dierbium trisulfide in Pnma, #62 by r2SCAN (remark: 4f levels left out) => theoretical band gap 0.93 eV [experimental value: Er2S3 (monoclinic, P21/m): band gap 2.58 eV (single crystal)]
RbK2Tl2In2I7 in R-3m, #166 by HSE06 => theoretical band gap 2.98 eV
NaMg2Al2SbTe4 in C2, start: r²SCAN by GW (G0W0@r²SCAN) => theoretical band gap 3.38 eV
monoclinic lanthanum orthotantalate by HSE06 => theoretical band gap 5.04 eV
BiFeS3 in Pcca by HSE06 => theoretical band gap 1.68 eV
GdCuAuGe24Si32P5 in P1, #1 by HSE06 => theoretical band gap 0.48 eV
CsMgVO4 in Pnma, #62, start: r²SCAN by GW (G0W0@r²SCAN) => theoretical band gap 6.83 eV
CaSn3O7 in P-1, #2 by HSE06 => theoretical band gap 2.99 eV
scandium monosilicate in P2_1/c, #14 by r2SCAN => theoretical band gap 4.62 eV
Hf3O3N2 in Cmc21 by an optimally tuned hybrid with spin-orbit coupling => theoretical band gap 4.89 eV
Mg8Ni5O16 in Pmmm, #47 by HSE06 => theoretical band gap 2.02 eV
CsInTe2 in C2/c by HSE06 => theoretical band gap 2.31 eV [experimental value: CsInTe2 (I4/mcm): band gap 2.16 eV]
Cd7Zn2S8Cl2 in P-4m2 by HSE06 => theoretical band gap 2.49 eV
Sr3VO4N in P2_1/c, #14 by HSE06 => theoretical band gap 4.24 eV
calcium dioxide in C2/c, #15 by HSE06 => theoretical band gap 5.27 eV
W3Te4Se2 in C2/c, #15 by HSE06 => theoretical band gap 1.32 eV